Crystal & Symmetry & Method & Remark & Heat of formation [eV atom⁻¹] \\
\hline
LuBiAl2O6 & P4/mmm, tetragonal & rev-vdW-DF2 & doubtful: it includes the strain energy of another functional's geometry & -2.80 \\
Sc4As2SbSe & P2/m & DFT-r2SCAN & - & -1.56 \\